Computed values

- AlCl₃* dissociation into AlCl₂* and Cl* on Al-terminated Al₃Ti(110) with 8.6 preadsorbed Br atoms per nm², A = 1.4 nm²: harmonic transition-state theory on RPBE//rev-vdW-DF2 (remark: the surface itself rearranges; the layer has a lower arrangement that the search missed; the layer rearranges into a higher form than its reference, and a lower one may exist; may include a further rebuilding of the surface; only an estimate, as no saddle converged; may be too fast, as any rise to the separated fragments isn't counted) log10 of the forward rate constant in s⁻¹ (200 °C) -4.1, log10 of the forward rate constant in s⁻¹ (300 °C) -1.3, log10 of the forward rate constant in s⁻¹ (400 °C) 0.6
- reaction Ni(EtCp)* → Ni(cyclo[C(CHCH3)CHCHCHCH])* + H* on Ni/Si-terminated NiSi(010) (axes b < a < c): harmonic transition-state theory on RPBE//rev-vdW-DF2 (remark: the barrier may be too low, as DFT didn't follow the whole path) log10 of the forward rate constant in s⁻¹ (200 °C) 5.2, log10 of the forward rate constant in s⁻¹ (300 °C) 6.6, log10 of the forward rate constant in s⁻¹ (400 °C) 7.6
- reaction Mo(C6H6)(CO)3* + O* → Mo(CO)3* + cyclo[CH(O)CHCHCHCHCH]* on Mo(110) precovered with 9.1 O per nm², 1.75 nm² cell: harmonic transition-state theory on optB88-vdW//rev-vdW-DF2 (remark: the same calculation in rev-vdW-DF2 missed its lab check on clean surfaces' barriers; the path's real top is probably higher; only an estimate, as no saddle converged; may be too fast, as any rise to the separated fragments isn't counted) log10 of the forward rate constant in s⁻¹ (200 °C, per site at unit coverages) -32.3, log10 of the forward rate constant in s⁻¹ (300 °C, per site at unit coverages) -24.4, log10 of the forward rate constant in s⁻¹ (400 °C, per site at unit coverages) -18.8
- the reaction CHC(C)CHCHC* → CHCCHCHC* + C* on Al-terminated Ni2Al3(10-11): harmonic transition-state theory on optB88-vdW//rev-vdW-DF2 (remark: the same calculation in rev-vdW-DF2 missed its lab check on barriers) log10 of the forward rate constant in s⁻¹ (200 °C) 1.8, log10 of the forward rate constant in s⁻¹ (300 °C) 3.7, log10 of the forward rate constant in s⁻¹ (400 °C) 5.1, log10 of the backward rate constant in s⁻¹ (300 °C, per site at unit coverages) -4.1
- CH$_{3}$C(C)NCCH$_{2}$* → CH$_{3}$CC* + CH$_{2}$CN* on the Al/Cu-terminated η2-CuAl(001) surface, indexed with b < c < a: harmonic transition-state theory on optB88-vdW//rev-vdW-DF2 (remark: the same calculation in rev-vdW-DF2 missed its lab check on barriers) log10 of the forward rate constant in s⁻¹ (200 °C) 1.1, log10 of the forward rate constant in s⁻¹ (300 °C) 3.5, log10 of the forward rate constant in s⁻¹ (400 °C) 5.1, log10 of the backward rate constant in s⁻¹ (300 °C, per site at unit coverages) 0.5
- reaction IrCl(CO)3* → IrCl(CO)2* + CO* on Si-terminated IrSi(011) (axes b < a < c) precovered with 19.1 Ir per nm², 1.57 nm² cell: harmonic transition-state theory on rev-vdW-DF2 (remark: this method missed its lab check on clean surfaces' barriers; an adsorbed state may be short-lived; it may split as it lands; may be too fast, as any rise to the separated fragments isn't counted) log10 of the forward rate constant in s⁻¹ (200 °C) 12.2, log10 of the forward rate constant in s⁻¹ (300 °C) 12.3, log10 of the forward rate constant in s⁻¹ (400 °C) 12.3
- reaction Ru(dmbd)(CO)3* + O* → Ru(CO)3* + CH3C(CH2)C(CH3)CH2O* on Ru(10-15), dmbd: 2,3-dimethylbutadiene: harmonic transition-state theory on optB88-vdW//rev-vdW-DF2 (remark: the same calculation in rev-vdW-DF2 missed its lab check on barriers; the barrier may be far too high, as the path may not begin at the reactant's lowest pose) log10 of the forward rate constant in s⁻¹ (200 °C, per site at unit coverages) -6.2, log10 of the forward rate constant in s⁻¹ (300 °C, per site at unit coverages) -2.7, log10 of the forward rate constant in s⁻¹ (400 °C, per site at unit coverages) -0.3, log10 of the backward rate constant in s⁻¹ (300 °C, per site at unit coverages) -1.2
- surface reaction SiH$_{3}$Cl* → SiH$_{3}$* + Cl* on silicon-terminated tetragonal MoSi$_{2}$(112) precovered with 4.0 N(CH$_{3}$)$_{2}$/nm², 1.24 nm² cell: harmonic transition-state theory on RPBE//rev-vdW-DF2 (remark: the barrier may be too low, as DFT didn't follow the whole path; the reactant is unbound in this method, so this means little) log10 of the forward rate constant in s⁻¹ (200 °C) -8.3, log10 of the forward rate constant in s⁻¹ (300 °C) -4.7, log10 of the forward rate constant in s⁻¹ (400 °C) -2.2
- the reaction Cu(cyclo[CCHCHCHCH])(P(CH3)3)* → Cu(P(CH3)3)* + cyclo[CCHCHCHCH]* on Cu(111): harmonic transition-state theory on optB88-vdW//rev-vdW-DF2 (remark: the same calculation in rev-vdW-DF2 missed its lab check on barriers; an adsorbate's ring lies on the surface, and has nearly left its metal) log10 of the forward rate constant in s⁻¹ (200 °C) 4.5, log10 of the forward rate constant in s⁻¹ (300 °C) 6.1, log10 of the forward rate constant in s⁻¹ (400 °C) 7.3
- reaction AlH3(N(CH3)3)* → AlH3* + N(CH3)3* on Al/Ir-terminated IrAl(110) precovered with 3.9 Al per nm², 1.02 nm² cell: harmonic transition-state theory on rev-vdW-DF2 (remark: this method missed its lab check on clean surfaces' barriers; the surface itself rearranges; the barrier may be far too high, as the path may not begin at the reactant's lowest pose; only an estimate, as no saddle converged; may be too fast, as any rise to the separated fragments isn't counted) log10 of the forward rate constant in s⁻¹ (200 °C) 5.9, log10 of the forward rate constant in s⁻¹ (300 °C) 7.4, log10 of the forward rate constant in s⁻¹ (400 °C) 8.5
- the reaction Ir(CH2CHCHCH2)(Cp)* → Ir(CH2CHCHCH2)* + (Cp)* on Ir(211) precovered with 7.7 NH per nm², 1.82 nm² cell: harmonic transition-state theory on RPBE//rev-vdW-DF2 (remark: may be too fast, as any rise to the separated fragments isn't counted; the reactant is unbound in this method, so this means little) log10 of the forward rate constant in s⁻¹ (200 °C) -9.3, log10 of the forward rate constant in s⁻¹ (300 °C) -5.6, log10 of the forward rate constant in s⁻¹ (400 °C) -3.0
- reaction TiCp2* → Ti(cyclo[CCHCHCHCH])(Cp)* + H* on Si-terminated TiSi(210) (axes b < c < a): harmonic transition-state theory on RPBE//rev-vdW-DF2 (remark: the surface itself rearranges) log10 of the forward rate constant in s⁻¹ (200 °C) 11.8, log10 of the forward rate constant in s⁻¹ (300 °C) 12.2, log10 of the forward rate constant in s⁻¹ (400 °C) 12.5